Computed values

Calculations on MgHg₃ZnTe₅(100) [Imm2] (slab thickness = 9.1 Å) with optB88-vdW yield an electron affinity of 4.03 eV.
With GGA-PBEsol, we obtain for ordered WGe₀.₅Si₀.₅(11-20) [P-6m2] (slab thickness = 4.7 Å) a specific surface energy of 2.18 J m-2.